3C-CSi, La atom occupying a Si lattice site (La(Si)), neutral charge state, 1 unpaired electron, defect concentration 1 × 10²⁰ cm⁻³ by PBEsol (partly with r²SCAN force constants) + T-matrix and Boltzmann transport (remark: the same calculation in r2SCAN missed its lab check; leaves out scattering by the defect's spin or reorientation; may not be converged in the phonon mesh; from a small supercell, whose images affect the defect strongly; sensitive to a small gap between the defect's levels) → κph at 300 K for a 20 nm phonon-boundary scattering length 28.9 W m⁻¹ K⁻¹, κph at 300 K for a 100 nm phonon-boundary scattering length 61.6 W m⁻¹ K⁻¹, κph at 300 K for a 1000 nm phonon-boundary scattering length 90.8 W m⁻¹ K⁻¹